a free-standing (211) film of 5 cation layers cut from antipolar orthorhombic (Pbca) HfO2 (indexed on a 10.0 × 5.2 × 5.0 Å cell, with 4 H2O taken up on each face per 89 Å² cell) was studied in r²SCAN+rVV10 (remark: not checked against measurements; sensitive to the arrangement of H), where its magnitude of the vacuum-level offset between the two faces equals 0.21 eV and its Δ(E_vac − E_VBM) relative to the bare film (bulk VBM, mean of the two faces) equals -0.94 eV.